Calculated properties

With transition-state theory on r²SCAN+rVV10, we obtain for HfCl4 adsorbed on a full inhibitor layer of 1-hexyne (bound by BuCCH + OH* → C6H9* + H2O; 5.0 per nm²), less one molecule per cell, on amorphous HfO2 with 6.7 OH per nm² (1.19 nm² cell) (remark: not checked against measurements; it binds more strongly between the inhibitors; one patch of a glass that a learned potential made; rates may be too high at low temperature; with estimated vibrations) a Arrhenius activation energy of molecular desorption (250 °C) of 0.48 eV, a log10 of the prefactor of molecular desorption in s⁻¹ (250 °C) of 16.5, a log10 of the rate constant of molecular desorption in s⁻¹ (150 °C) of 10.7, a log10 of the rate constant of molecular desorption in s⁻¹ (250 °C) of 11.8 and a log10 of the rate constant of molecular desorption in s⁻¹ (350 °C) of 12.6.